Simulation summary

[HSE06 on r2SCAN geometries] amorphous In-Ga-Zn-O (In:Ga:Zn = 4:1:1), O atom (bonded to 2 In and 1 Ga; 3.19 Å from the defect) at an O vacancy holding two H (charge +2; as one H on metal and a hydroxyl; the missing O was bonded to 3 In and 1 Ga; nearest metals In at 2.2 Å, In at 2.2 Å, In at 2.3 Å, Ga at 2.4 Å and In at 3.1 Å) (remark: such values missed their lab check; a learned potential made the glass): quadrupole coupling C_Q of ¹⁷O = 5.24 MHz
[r2SCAN with semicore states] amorphous In-Ga-Zn-O (In:Ga:Zn = 2:1:1), O atom (bonded to 2 In, 1 Ga and 1 Zn at 1.90 to 2.40 Å), defect-free, quenched sample 7 (remark: such values missed their lab check; a learned potential made the glass): quadrupole coupling C_Q of ¹⁷O = 2.88 MHz